Calculated properties

wurtzite-type AlN containing Zr at 6.25% of cation sites and charge-balancing cation vacancies at 2.08% of cation sites, no applied stress, one quasirandom Al44Zr3N48 supercell, single-domain homogeneous reversal by way of the h-BN-type structure
functional: LDA
remark: the same calculation in r2SCAN+rVV10 missed its lab check; real films switch at far lower fields
intrinsic coercive field from the path's steepest slope (forward): 20.2 MV/cm
intrinsic coercive field from the path's steepest slope (backward): 20.2 MV/cm